* monoclinic Cd4HgS5 (space group Cm), chlorine substitutional on sulfur (ClS) (site 3 of 5), 1 out of 15: PBE+D3(BJ) (remark: doubtful) net magnetic moment of the simulation cell (spin only) 0.065 μB, largest local spin magnetic moment μ_spin 0.005 μB
* orthorhombic YSc4N5 (space group Immm), lead substitutional on scandium (PbSc) (site 2 of 2), 1 out of 12: DFT-r2SCAN net magnetic moment of the simulation cell (spin only) 1 μB, largest local spin magnetic moment μ_spin 0.205 μB
* Mg3ZnO4 (space group Cmmm), neutral Zn vacancy, 32-atom cell: r2SCAN+D4 net magnetic moment of the simulation cell (spin only) 2 μB, largest local spin magnetic moment μ_spin 0.217 μB
* Al5PAs2Sb2 (space group Cm), Sn substituting for Sb (site 1 of 2), 1 in 6: DFT-PBEsol (remark: doubtful) net magnetic moment of the simulation cell (spin only) 0.332 μB, largest local spin magnetic moment μ_spin 0.069 μB